Task: estimate the r²SCAN result for orthorhombic Ta5GaSi3 (Pnma, no. 62).
Answer: density 12.39 g/cm³, energy above competing phases 100 meV/atom, cohesive energy 6.79 eV/atom and states at Fermi level 0.41 per eV per atom

Q: What does r2SCAN+rVV10 give for KInHfTeSe6 (P312)?
A: The density is 4.96 g/cm³, the energy above competing phases is 49 meV/atom and the cohesive energy is 3.76 eV/atom.

Q: What does the study of doping limits (r2SCAN+rVV10, against HSE06's band edges) give for LiMg3InTe5 (P1)?
A: The p-type doping limit above the valence-band top is 0.96 eV, the n-type doping limit below the conduction-band bottom is 0.88 eV and the lower doping limit is 0.88 eV.

Task: estimate the PBEsol result for monoclinic KCuSi4O9 (C2/m, no. 12).
Answer: volume 16.2 Å³ per atom

Q: What does r²SCAN give for the tetragonal Al2CO(211) surface (I-42d, no. 122)?
A: The surface energy is 2.16 J/m².

Task: estimate the HSE06 result for orthorhombic ScGaSiO5 (Pnma, no. 62).
Answer: theoretical least direct gap 5.80 eV

Q: What does r²SCAN give for trigonal BaYHO2 (P3221, no. 154)?
A: The net magnetic moment is 0.00 μB per atom.

Q: What does HSE06 give for rhombohedral Y2Te3 (R-3m, no. 166)?
A: The theoretical least direct gap is 2.28 eV and the theoretical band gap with spin-orbit coupling is 1.27 eV.

Task: estimate the optB86b-vdW result for 2H-NbS2 (P63/mmc, no. 194).
Answer: formation energy -1.14 eV per atom
Experimentally, NbS2 (phase not stated) has a formation enthalpy of -356 kJ/mol (298.15 K).

Q: What does r²SCAN give for KAcONH (R3m)?
A: The theoretical least direct gap is 2.87 eV.

Q: What does r²SCAN give for hexagonal Zr17MoO18 (P-62m, no. 189)?
A: The volume is 12.8 Å³ per atom.

Q: What does RPBE give for rhombohedral Y2Mg2NiCuBi4 (R3m, no. 160) (remark: relaxed again to a volume 12% larger than its try's)?
A: The adsorption energy of H by RPBE is -0.29 eV.